Computed values

1. C [Fd-3m], F on C's site, charge 0, spin 3/2, about C3v symmetry, nucleus: C with 4 C at 1.47 to 1.55 Å, 1.47 Å from the atom with the most spin, mean of 3 alike: r2SCAN on HSE06 geometries (remark: a state with opposed spins is lower; not HSE06's ground state; in a test radical the isotropic part was over 25% off the all-electron value) A_iso(¹³C) -11.0 MHz, ¹³C anisotropic hyperfine parameter b (A∥ = a + 2b) 0.52 MHz
2. 4H-SiC [P63mc], O on C's site next to interstitial H, 4H polytype, charge 0, spin 1/2, on the quasi-cubic site of C, about C1 symmetry, nucleus: C with 4 Si at 1.88 to 1.89 Å, 4.66 Å from the atom with the most spin: DD-PBE0 on HSE06 geometries (remark: this charge is never the stable one; rough, as it's sensitive to the k-mesh) A_iso(¹³C) 16.3 MHz, ¹³C anisotropic hyperfine parameter b (A∥ = a + 2b) 1.36 MHz
3. bixbyite In₂O₃ [Ia3̄, no. 206], vacancy–carbon complex (V_O–C_O), charge +1, spin 1/2, about C1 symmetry, nucleus: C with 4 In at 2.11 to 2.45 Å, part of the defect and with the most spin: DD-PBE0 on HSE06 geometries (remark: this charge is never the stable one) A_iso(¹³C) 64.8 MHz, ¹³C anisotropic hyperfine parameter b (A∥ = a + 2b) 59.7 MHz, site spin magnetisation (Voronoi-cell integration) 0.735 electrons